At the HSE06 on r²SCAN geometries level, an O atom (bonded to 1 In and 2 Ga; 3.91 Å from the defect) at an O vacancy holding two H (charge +2; as one H on metal and a hydroxyl; the missing O was bonded to 3 Zn; nearest metals Zn at 1.8 Å, Zn at 2.2 Å, Zn at 2.5 Å, Zn at 3.2 Å and In at 3.7 Å) in amorphous InGaZnO4 (cooled at 270 K/ps) (remark: such values missed their lab check; a learned potential made the glass) shows an oxygen-17 quadrupolar coupling C_Q of 4.79 MHz.